DFT results

Task: estimate the HSE06 on r2SCAN geometries result for C-site Cl at the C-core 30° partial (Shockley type, basal plane) in SiC [P6<sub>3</sub>mc] (4H polytype, Burgers vector 1/3⟨1-100⟩, line along ⟨11-20⟩, glide plane (0001), core structure: glide set, with its core atoms paired along the line, one defect per 12.3 Å of line) (remark: not checked against measurements).
Answer: transition level above the bulk valence band (0/-1, in the bulk) 2.86 eV